DFT results

α-cristobalite SiO$_2$(101) surface with a single-silanol density of 4.9 nm⁻², reaction O-H* + HfCp(NMe2)3 → O-Hf(C5H5)(NMe2)2* + HNMe2 (first ligand exchange), surface cell area 1.63 nm²
functional: rev-vdW-DF2//r²SCAN+rVV10
remark: r2SCAN+rVV10 missed its lab check on barriers; a lower path may exist
activation barrier (from the adsorbed state): 0.03 eV
transition-state energy (relative to the separated reactants): -0.93 eV
reverse barrier (from the adsorbed products): 1.04 eV
overall barrier (largest rise from any state to a later one, desorption included): 0.59 eV

F/Si(100)-(2×1) with F-Si-Si-F dimers, etch step (*Si)SiF3 + H2O(g) → *SiH + SiF3(OH)(g) (H2O breaking the last Si-Si back bond; once the site has reacted with 2 F2), 1.18 nm² supercell
functional: rev-vdW-DF2//r²SCAN+rVV10
remark: r2SCAN+rVV10 missed its lab check on barriers; a higher saddle may lie on the way; the saddle covers only a later part of the step
activation barrier (from the adsorbed state): 0.66 eV
transition-state energy (relative to the separated reactants): 0.32 eV
overall barrier (largest rise from any state to a later one, desorption included): 0.66 eV